Calculated properties

crystal  symmetry  system  functional  remark  result
hafnium zirconium oxide HfZrO4  Pc  S replacing O, polar orthorhombic phase, Hf and Zr in alternate (001) planes, charge 0, at a 3-fold site of O, C1 symmetry, atom: the defect's S, with 2 Hf, 2 Zr and 5 O as neighbours  r2SCAN  -  highest local vibrational mode (LVM) frequency with only this atom allowed to move 510 cm-1; second-highest vibrational wavenumber from the single-atom partial Hessian (all other atoms frozen) 372 cm-1; Einstein wavenumber along the softest principal axis (all other atoms fixed) 227 cm-1
H_fcc/Ru(0001) at θ_H = 1  -  N atom (in C16H40N4Ta, which has no bond to the surface; bonded to H, 2 C and Ta) of reacted Ta(NtBu)(NEt2)3 (turned into C16H40N4Ta (with H from the slab, with no bond to the surface)), surface coverage 0.63 nm⁻²  r²SCAN+rVV10  other products may be lower  N-H bond distance 1.04 angstrom; N-C bond distance 1.50 angstrom; N-Ta bond distance 2.22 angstrom; height h above the top non-H atom of the adsorbate-free slab 3.7 angstrom
gallium arsenide GaAs  F-43m  substitutional Ge on the As site at the Ga-core 90° Shockley partial, Burgers vector 1/6⟨112⟩, line along ⟨110⟩, glide plane (111), core structure: glide set, with the double-period reconstruction, one defect per 16.0 Å of line  r2SCAN  -  shortest interatomic distance to Ge at the core in charge state +1 2.40 angstrom; Löwdin atomic charge of Ge at the dislocation core (defect charge state +1) -0.10 e; distance from the dislocation core center to the most stable site, q = +1 0.4 angstrom; excess Voronoi volume of its most stable site in the clean dislocation core, for charge state +1 2.2 %
aluminum nitride AlN  -  Ge–Li defect pair (Ge_Al–Li_Al), lowest-energy configuration for each charge state  HSE06  not checked against measurements  formation energy change ΔE_form of the defect in charge state 0 for a -1.5% hydrostatic change in cell volume 68 meV; formation energy change ΔE_form of the defect in charge state 0 for a +1.5% hydrostatic change in cell volume -75 meV; ΔE_form (-2% biaxial strain, (001) plane, q = 0) 198 meV; ΔE_form (+2% biaxial strain, (001) plane, q = 0) -232 meV; ΔE_form (-1% strain, uniaxial stress ∥ [100], q = 0, most stable orientation) 35 meV; ΔE_form (+1% strain, uniaxial stress ∥ [100], q = 0, most stable orientation) -42 meV
the second transition state in the aqueous cleavage of the Ti-O bond of Ti(OH)3-OTi(OH)3 (a cluster model of TiO2) by H3PO4  -  no further explicit waters, etchant at 1 mol/L, a path on which the metal first binds the new group; at this point: Ti-O forms  ωB97M-V/SMD//B3LYP-D4  -  WBI of the Ti–O bond to the leaving group 0.87; partial charge on the central Ti from IAO population analysis 1.49 e; IAO-derived partial atomic charge on the O being displaced -0.71 e; Ti-O Wiberg bond order (forming bond) 0.07
lone Bi adatom at a square-microfaceted A step on Zn(0001)  -  -  transition-state theory on RPBE with r²SCAN+rVV10's prefactor  the same calculation in r2SCAN+rVV10 missed its lab check on barriers  terrace diffusion hop rate per path at 25 °C 4.4e+10 s⁻¹
hydroxylated monoclinic ZrO2(-111), with 4.5 bridging OH per nm²  -  band of the Hf-O stretch of OH bonded to Hf and Zr (mixed with the bend of OH bonded to Hf and Zr; Hf-O stretch of O bonded to Hf and two Zr; one mode per cell) at the reacting site after the step O-H* + HfCl4 → O-HfCl3* + HCl, 1.3 nm² cell  PBEsol  the product may have lower forms  mean bond distance of the stretching bonds 2.060 angstrom
titanium nitride Ti2N  P4_2/mnm  anti-rutile-type structure, in tension along [001], other stresses relaxed  r2SCAN  -  lateral strain ε_lat normal to the plane containing the load axis and [100] at 30% longitudinal tensile strain -5.7 %; lateral strain ε_lat normal to the plane containing the load axis and [100] at 32.5% longitudinal tensile strain -6.2 %; lateral strain ε_lat normal to the plane containing the load axis and [100] at 35% longitudinal tensile strain -6.6 %
gas-phase dissociative ionization e⁻ + SiCl3(NHtBu) → SiCl2(NHtBu) + Cl⁺ + 2 e⁻  -  -  CCSD(T)//ωB97X-D3(BJ)  not checked against measurements  E_th (thermochemical, 0 K) 17.67 eV
amorphous In-Ga-O with In:Ga = 1:2  -  O atom (of a hydroxyl; neighbours Ga at 1.87 Å (which has 4 O), Ga at 2.00 Å (5 O); H at 0.982 Å; 0.98 Å from the defect) at interstitial H (charge -1; as a hydroxyl; nearest metals Ga at 2.3 Å, Ga at 2.4 Å, Ga at 2.6 Å, Ga at 3.0 Å and In at 3.3 Å)  LAK on r²SCAN geometries  such values missed their lab check; a learned potential made the glass; metals trap two of the electrons, and in HSE06 such forms are almost never as stable as charge +1  ¹⁷O NMR quadrupolar coupling parameter C_Q 6.41 MHz; η (EFG) 0.79
the aqueous cleavage of the Ge-Si bond of GeH2(SiH3)-SiH3 (a cluster model of SiGe) by OH⁻  -  4 further explicit waters, etchant at 1 mol/L, an alternative to the lowest path found, associative path  LC-ωPBE-D3(BJ)/SMD//B3LYP-D4  this method missed its lab check; ωB97M-V's barriers for Ge and SiGe are far above those from measured etch rates  effective activation Gibbs energy at 25 °C (maximum rise above the lowest preceding minimum, reactants included) 129.9 kJ mol⁻¹
magnesium oxide MgO  -  N–Ti defect pair (N_O–Ti_Mg), charge -1, spin 1, about C2 symmetry, nucleus: N with 5 Mg at 2.05 to 2.07 Å and 1 Ti at 2.08 Å, part of the defect, 2.08 Å from the atom with the most spin  r²SCAN on HSE06 geometries  -  ¹⁴N nuclear quadrupole coupling constant 0.57 MHz; atomic spin population (Voronoi partitioning) 0.030 electrons